Simulation summary

Crystal	Symmetry	Theory	Result
Sn2Rb2S5	C2/c, monoclinic	r²SCAN+rVV10	average atomic basin volume of rubidium from Bader analysis 26.9 Å^3; average atomic basin volume of tin from Bader analysis 16.9 Å^3; average atomic basin volume of sulfur from Bader analysis 32.0 Å^3
K3CaHP2O8	C2/m	r2SCAN	average atomic basin volume of potassium from Bader analysis 18.8 Å^3; average atomic basin volume of calcium from Bader analysis 11.6 Å^3; average atomic basin volume of hydrogen from Bader analysis 1.1 Å^3; average atomic basin volume of phosphorus from Bader analysis 2.8 Å^3; average atomic basin volume of oxygen from Bader analysis 16.7 Å^3
OsGaLi4O6	C2, monoclinic	r2SCAN	average atomic basin volume of lithium from Bader analysis 2.9 Å^3; average atomic basin volume of gallium from Bader analysis 6.9 Å^3; average atomic basin volume of osmium from Bader analysis 10.6 Å^3; average atomic basin volume of oxygen from Bader analysis 13.0 Å^3
Al3ZnPt4Sr2	P-4m2, tetragonal	r2SCAN	average atomic basin volume of strontium from Bader analysis 17.7 Å^3; average atomic basin volume of platinum from Bader analysis 31.0 Å^3; average atomic basin volume of zinc from Bader analysis 14.4 Å^3; average atomic basin volume of aluminum from Bader analysis 7.7 Å^3